Computed values

Task: estimate the r2SCAN result for V2WSi6(001) surface (C222) (19.1 Å slab).
Answer: work function 4.18 eV

Q: What does r2SCAN give for the (100) surface of WFe2Ni (I-4m2) (3.6 Å film)?
A: The work function is 4.52 eV.

Task: estimate the r2SCAN result for the (110) surface of RuRh2Pt (P4mm) (7.6 Å film).
Answer: work function 5.22 eV

Q: What does MS1 give for a free-standing 2D crystal of Ti2Sn3Se10 (C2/m) (number of layers: 2)?
A: The work function is 5.92 eV.

Task: estimate the optB86b-vdW result for ZrRhPdAl(100) surface (I-4m2) (8.3 Å slab).
Answer: work function 4.09 eV

Task: estimate the optB88-vdW result for a slab model of the (110) surface of Sr2PdCuAs4 (thickness ≈ 8 Å, indices referred to the ordered cell, Ni substituted for the outermost Pd).
Answer: work function 3.87 eV

Task: estimate the PBEsol result for TiTa2Te4(110) surface (C2/m) (3.5 Å slab).
Answer: work function 4.26 eV

Task: estimate the r2SCAN result for a (11-20) film of Co3Cu (about 7 Å thick ({110} on the underlying cubic axes), with Ag for the outermost Cu).
Answer: work function 4.41 eV

Task: estimate the r2SCAN result for a (100) film of CaRuP (about 12 Å thick (on the ordered crystal's own axes), with La for the outermost Ca).
Answer: work function 2.62 eV

Task: estimate the r2SCAN result for the (100) surface of GdCo2B2C (I4/mmm) (3.5 Å film) (remark: doubtful).
Answer: work function 3.71 eV

Q: What does PBEsol give for a slab model of the (10-10) surface of MgYAl (thickness of about 9 Å, with substitution of the outermost Y by La)?
A: The work function is 3.04 eV.

Q: What does r2SCAN+SOC give for Sr2Ag(101) surface (I4/mcm) (13.2 Å slab)?
A: The work function is 2.54 eV.